First-principles data

With PBEsol on HSE06 geometries, we obtain for an O–vacancy defect pair (O_N–V_N) in wurtzite aluminum nitride [No. 186] (charge +1, spin 1/2, about Cs symmetry) a combined contribution of all aluminum atoms to the net spin magnetisation of 0.69 electrons, a combined contribution of all nitrogen atoms to the net spin magnetisation of 0.24 electrons and a combined contribution of all oxygen atoms to the net spin magnetisation of 0.07 electrons.
Calculations on a Si–H defect pair (Si_Al–H_i) in α-aluminum oxide [No. 167] (charge +1, spin 1/2, about C1 symmetry) with HSE06 (remark: this charge is never the stable one) yield a combined contribution of all aluminum atoms to the net spin magnetisation of 0.01 electrons, a combined contribution of all hydrogen atoms to the net spin magnetisation of 0.66 electrons, a combined contribution of all oxygen atoms to the net spin magnetisation of 0.32 electrons and a combined contribution of all silicon atoms to the net spin magnetisation of 0.00 electrons.
With HSE06, we obtain for an Al–Cu defect pair (Al_Si–Cu_i) in quartz (silica) [No. 154] (charge +1, spin 1/2, about C1 symmetry) a combined contribution of all aluminum atoms to the net spin magnetisation of 0.00 electrons, a combined contribution of all copper atoms to the net spin magnetisation of 0.77 electrons, a combined contribution of all oxygen atoms to the net spin magnetisation of 0.23 electrons and a combined contribution of all silicon atoms to the net spin magnetisation of 0.01 electrons.
Calculations on an Al–F defect pair (Al_Ga–F_i) in IGZO [No. 10] (Ga and Zn ordered in rows, charge +2, spin 3/2, about C1 symmetry) with DD-PBE0 on HSE06 geometries yield a combined contribution of all aluminum atoms to the net spin magnetisation of -0.01 electrons, a combined contribution of all fluorine atoms to the net spin magnetisation of 0.03 electrons, a combined contribution of all gallium atoms to the net spin magnetisation of -0.04 electrons, a combined contribution of all indium atoms to the net spin magnetisation of -0.01 electrons, a combined contribution of all oxygen atoms to the net spin magnetisation of 3.00 electrons and a combined contribution of all zinc atoms to the net spin magnetisation of 0.03 electrons.
With r²SCAN on HSE06 geometries, we obtain for a substitutional Al dopant in cubic diamond (carbon) (charge +1, spin 1, about C3v symmetry) (remark: probably depends on the cell's size) a combined contribution of all aluminum atoms to the net spin magnetisation of 0.09 electrons and a combined contribution of all carbon atoms to the net spin magnetisation of 1.91 electrons.
With HSE06, we obtain for an Al–H defect pair (Al_Si–H_i) in beta-silicon nitride [No. 176] (charge -1, spin 1/2, about Cs symmetry) (remark: this charge is never the stable one) a combined contribution of all aluminum atoms to the net spin magnetisation of 0.00 electrons, a combined contribution of all hydrogen atoms to the net spin magnetisation of 0.80 electrons, a combined contribution of all nitrogen atoms to the net spin magnetisation of 0.20 electrons and a combined contribution of all silicon atoms to the net spin magnetisation of 0.00 electrons.
With r²SCAN on HSE06 geometries, we obtain for an Al–vacancy defect pair (Al_Hf–V_O) in monoclinic hafnia (charge 0, spin 1/2, on the O site with 3 Hf at a mean 2.08 Å, about C1 symmetry) a combined contribution of all aluminum atoms to the net spin magnetisation of 0.06 electrons, a combined contribution of all hafnium atoms to the net spin magnetisation of 0.59 electrons and a combined contribution of all oxygen atoms to the net spin magnetisation of 0.35 electrons.
Calculations on Al on Si's site next to interstitial H in 4H-SiC [P63mc] (4H polytype, charge -1, spin 1/2, on the quasi-cubic site of Si, about Cs symmetry) with DD-PBE0 on HSE06 geometries (remark: this charge is never the stable one) yield a combined contribution of all aluminum atoms to the net spin magnetisation of 0.01 electrons, a combined contribution of all carbon atoms to the net spin magnetisation of 0.35 electrons, a combined contribution of all hydrogen atoms to the net spin magnetisation of 0.46 electrons and a combined contribution of all silicon atoms to the net spin magnetisation of 0.18 electrons.